Computed values

MACE-MPA-0 (machine-learned potential) gives VTi<sub>2</sub>SiC<sub>4</sub> (P3m1) (remark: without LO-TO splitting) a top zone-centre optical mode of 656 cm-1.